1. hydroxyl-covered (0001) face of alpha-Al₂O₃ bearing 15.3 bridged OH groups per square nanometre, O atom (in C10H14IrO4; bonded to C and Ir; O-C 1.29 Å, O-Ir 2.05 Å) of the adsorbed product of the step O-H* + Ir(acac)3 → O-Ir(acac)2* + Hacac, surface coverage 0.73 nm⁻²: HSE06 ΔSCF on r2SCAN+rVV10 geometries (remark: not checked against measurements; the product may have lower forms) core-level O 1s binding-energy shift (relative to O bonded to C and Ir in gaseous Ir(acac)3) -1.17 eV
2. β-trisilicon tetranitride, complex of H at an interstitial site and O at an interstitial site, charge +1, atom: O with 1 H at 0.98 Å and 1 N at 1.49 Å, part of the defect: HSE06 ΔSCF on r2SCAN geometries (remark: such values missed their lab check) O 1s core-level shift with respect to O_N in the +1 charge state 0.28 eV
3. InGaZnO₄ with an amorphous structure, O atom (neighbours Ga at 1.87 Å (which has 4 O), Zn at 1.92 Å (3 O), Zn at 2.08 Å (4 O), Zn at 2.19 Å (5 O)), melt-quench model no. 8, without defects: LAK ΔSCF on r2SCAN geometries (remark: not checked against measurements; a learned potential made the glass) O 1s chemical shift in binding energy, referenced to the average of all O sites in the defect-free film 0.34 eV
4. SiO₂/Si(110), O atom (bonded to 2 Si at 1.63 to 1.64 Å with an angle of 144°; 3.3 Å from the defect's centre; 0.9 Å into the amorphous SiO2 from the interface) at a Si dangling bond (backed by three Si, a centre of the Pb family) (charge +1; 1.0 Å into the Si from the interface) in a stack: r2SCAN ΔSCF on HSE06 geometries (remark: atoms' shifts narrowly missed their lab check; one small model of the interface) O 1s core-electron binding energy shift (ΔCEBE), zeroed at the interior average of the amorphous SiO₂ film without the defect -0.52 eV
5. amorphous ZrO2 on amorphous Al2O3, O atom (bonded to 3 Al at 1.78 to 1.84 Å; 3.4 Å from the defect's centre; 4.6 Å into the amorphous Al2O3 from the interface) at an O vacancy (charge +2; 5.2 Å into the amorphous Al2O3 from the interface) in a stack: HSE06 ΔSCF (remark: atoms' shifts narrowly missed their lab check; one small model of the interface; includes a wider rearrangement of the stack; includes this model's interface dipole) O 1s core-electron binding energy shift (ΔCEBE), zeroed at the interior average of the amorphous ZrO₂ film without the defect 2.07 eV
6. HfO2/SiO2 on Si(001) (model 2), O atom (bonded to 3 Hf at 2.05 to 2.26 Å; 4.9 Å into the amorphous HfO2 from the SiO2/HfO2 interface nearest the channel's lower face) in a stack: PBEsol ΔSCF on HSE06 geometries (remark: atoms' shifts narrowly missed their lab check; one small model of the interface; a final state kept from drawing electrons into an empty level; includes this model's interface dipole) O 1s photoelectron peak shift in binding energy, zeroed at the mean line within the amorphous SiO₂ film on the channel's upper side -1.93 eV, ΔE_init(O 1s) relative to the mean binding energy inside the a-SiO₂ on the channel's upper face -0.62 eV, final-state contribution to the O 1s core-level shift relative to the mean line inside the amorphous SiO₂ on the upper face of the channel -1.31 eV
7. Mo(110) with one threefold-site O atom per two top-layer Mo atoms (2×1 periodicity), O atom (bonded to C; O-C 1.13 Å) of intact adsorbed Mo(CO)6, surface coverage 0.89 nm⁻²: PBEsol ΔSCF on r2SCAN+rVV10 geometries (remark: not checked against measurements; at best metastable, as a reacted form is lower) shift in oxygen 1s binding energy, referred to the vacuum level by adding the adsorbate-free surface's work function, from that of oxygen bonded to carbon in molybdenum hexacarbonyl vapor -1.57 eV
8. amorphous oxide with a metal composition of In:Ga:Zn = 3:1:1, O atom (of a hydroxyl; neighbours Ga at 1.90 Å (which has 4 O), Zn at 2.00 Å (4 O); H at 0.974 Å; 0.97 Å from the defect) at interstitial H (charge -1; as a hydroxyl; nearest metals Ga at 2.4 Å, Zn at 2.7 Å, Ga at 2.8 Å, Zn at 2.8 Å and Zn at 3.0 Å): HSE06 ΔSCF on r2SCAN geometries (remark: a learned potential made the glass; it may ionize in a larger cell; metals trap two of the electrons, and in HSE06 such forms are almost never as stable as charge +1; includes a lasting rearrangement of the glass; without the cell's charged background, about 0.2 eV higher per unit of positive charge) O 1s chemical shift in binding energy, referenced to the average of all O sites in the defect-free film 1.46 eV
9. amorphous In-Ga-Zn oxide (In:Ga:Zn = 2:1:1), O atom (neighbours Ga at 1.83 Å (which has 4 O), Zn at 1.94 Å (4 O), In at 2.10 Å (5 O); 3.05 Å from the defect) at an O vacancy (charge +2; the missing O was bonded to 1 In, 2 Ga and 1 Zn; nearest metals Ga at 2.1 Å, Ga at 2.2 Å, In at 2.7 Å, Ga at 3.0 Å and Zn at 3.1 Å): r2SCAN ΔSCF (remark: not checked against measurements; a learned potential made the glass; includes a lasting rearrangement of the glass; without the cell's charged background, about 0.2 eV higher per unit of positive charge) O 1s chemical shift in binding energy, referenced to the average of all O sites in the defect-free film 0.35 eV
10. amorphous Al2O3 on amorphous In3GaZn2O8, O atom (bonded to 1 Al at 1.80 Å, 1 Ga at 1.87 Å and 1 In at 2.20 Å; 0.2 Å into the amorphous Al2O3 from the interface) in a stack: HSE06 ΔSCF (remark: atoms' shifts narrowly missed their lab check; one small model of the interface; includes this model's interface dipole) O 1s BE shift (reference: mean peak position inside the amorphous In₃GaZn₂O₈ film) 0.81 eV
11. non-crystalline Al₂O₃ layer over a non-crystalline Si₃N₄ underlayer, O atom (bonded to 2 Al at 1.68 to 1.71 Å with an angle of 126°; 2.4 Å into the amorphous Al2O3 from the interface) in a stack: HSE06 ΔSCF (remark: atoms' shifts narrowly missed their lab check; one small model of the interface) O 1s BE shift (reference: mean peak position inside the amorphous Al₂O₃ film) -1.59 eV
12. amorphous oxide with a metal composition of In:Ga:Zn = 1:1:2, O atom (of a hydroxyl; neighbours Zn at 1.98 Å (which has 5 O), Zn at 2.05 Å (4 O), In at 2.33 Å (6 O); H at 1.002 Å; 1.0 Å from the defect) at interstitial H (charge +1; as a hydroxyl; nearest metals Zn at 2.2 Å, Zn at 2.4 Å, Zn at 2.5 Å, Ga at 2.5 Å and In at 2.7 Å): r2SCAN ΔSCF (remark: a learned potential made the glass; without the cell's charged background, about 0.2 eV higher per unit of positive charge) O 1s chemical shift in binding energy, referenced to the average of all O sites in the defect-free film 1.36 eV
13. non-crystalline HfO₂ layer over a non-crystalline Al₂O₃ underlayer, O atom (bonded to 3 Hf at 2.06 to 2.15 Å; 0.7 Å into the amorphous HfO2 from the interface) in a stack: r2SCAN ΔSCF on HSE06 geometries (remark: atoms' shifts narrowly missed their lab check; one small model of the interface) O 1s BE shift (reference: mean peak position inside the amorphous HfO₂ film) 0.05 eV
14. amorphous oxide with a metal composition of In:Ga:Zn = 5:1:3, O atom (of a hydroxyl; neighbours Zn at 2.09 Å (which has 4 O), Zn at 2.10 Å (4 O), In at 2.21 Å (5 O); H at 0.983 Å; 0.98 Å from the defect) at an O vacancy holding two H (charge +2; as one H on metal and a hydroxyl; the missing O was bonded to 3 In and 1 Ga; nearest metals Ga at 1.8 Å, In at 2.3 Å, In at 2.3 Å, In at 2.3 Å and In at 3.5 Å): HSE06 ΔSCF on r2SCAN geometries (remark: a learned potential made the glass; without the cell's charged background, about 0.2 eV higher per unit of positive charge) O 1s chemical shift in binding energy, referenced to the average of all O sites in the defect-free film 1.61 eV
15. hydroxylated α-cristobalite SiO₂(101) (single silanols, 4.9 OH/nm²), O atom (in a molecule with no bond to the surface; bonded to H and C; accepting 2 H bonds from O, donating an H bond to O) of intact adsorbed MeOH, surface coverage 0.61 nm⁻²: HSE06 ΔSCF on r2SCAN+rVV10 geometries (remark: not checked against measurements) O 1s core-level shift (CLS) with respect to O bonded to H and C in gas-phase MeOH 0.02 eV
16. amorphous In-Ga-Zn oxide (In:Ga:Zn = 1:3:6), O atom (neighbours Ga at 1.85 Å (which has 4 O), Zn at 2.00 Å (4 O), Zn at 2.03 Å (3 O), In at 2.32 Å (5 O); 2.37 Å from the defect) at an O vacancy holding one H (charge -1; as H on metal; the missing O was bonded to 2 Ga and 2 Zn; nearest metals Ga at 1.8 Å, Ga at 2.2 Å, Zn at 2.4 Å, Zn at 2.6 Å and Zn at 2.9 Å): r2SCAN ΔSCF (remark: not checked against measurements; a learned potential made the glass; metals trap two of the electrons, and in HSE06 such forms are almost never as stable as charge +1; without the cell's charged background, about 0.2 eV higher per unit of positive charge) O 1s chemical shift in binding energy, referenced to the average of all O sites in the defect-free film -0.06 eV